According to DFT (r2SCAN), intermetallic TaVW2 (space group No. 71) has a density of 15.86 g/cm³, a cohesive energy of 7.20 eV/atom and a states at Fermi level of 0.86 per eV per atom.
At the DFT (r2SCAN) level, Nb4Co17Be8Si11 (niobium cobalt beryllium silicide) (space group No. 160) shows a volume of 11.0 Å³/atom.
At the DFT (r2SCAN) level, Mn2BeAs2 (manganese beryllium arsenide) (space group No. 137) shows a volume of 17.9 Å³/atom.
When CaCO3 (calcite (Iceland spar), R-3c) is measured, the density is 2.7 g/cm³ (290 K). According to optB86b-vdW, CaCO3 (space group No. 182) has a density of 2.68 g/cm³ and an energy above competing phases of 15 meV/atom.
At the DFT-PBE level, Pd2Pt4Si3 (space group I-4m2) shows a bulk modulus of 190 GPa.
Measurements on Al2O3 (R-3c) find a band gap of 8.8 eV (α, 300 K). At the hybrid DFT (HSE06) level, corundum (Al2O3) shows a calculated band gap of 8.10 eV.
At the DFT (r2SCAN) level, intermetallic LaCoAl3 (space group No. 107) shows a bulk modulus of 80 GPa.
According to r²SCAN+U, ZnMnO2 (zinc manganese oxide) (space group No. 8) has a volume of 12.6 Å³/atom.
According to DFT (r2SCAN), intermetallic ScPd2 (space group No. 139) has a formation energy of -0.80 eV/atom.
According to r²SCAN+U, AlGeMoO6 (space group Cmmm) has a bulk modulus of 251 GPa.
Measurements on YOF (rhombohedral, R-3m) find a density of 5.23 g/cm³ (powder, X-ray density, X-ray diffraction). At the DFT (r2SCAN) level, cubic YOF (space group No. 216) shows a density of 5.28 g/cm³, an energy above competing phases of 47 meV/atom and a cohesive energy of 6.78 eV/atom.
At the DFT (r2SCAN) level, Li2MgTiO4 (lithium magnesium titanium oxide) (space group No. 129) shows a density of 3.54 g/cm³, an energy above competing phases of 24 meV/atom and a cohesive energy of 5.49 eV/atom.
According to r²SCAN+rVV10, K2(SO3F)(HSO4)·2H2O (space group No. 7) has a density of 2.19 g/cm³, an energy above competing phases of 49 meV/atom and a cohesive energy of 4.00 eV/atom.
Experiment gives KAgO (tetragonal, I-4) a density of 4.01 g/cm³ (directly measured density). At the vdW-DF3-opt2 level, KAgO (potassium silver oxide) (space group No. 67) shows a density of 4.54 g/cm³.
According to rev-vdW-DF2, AlTe (aluminum telluride) (space group No. 194) has a density of 4.09 g/cm³ and an energy above competing phases of -12 meV/atom.
At the r²SCAN+rVV10 level, NbBr5 (niobium bromide) (space group No. 12) shows a magnetic moment of 0.00 μB/atom.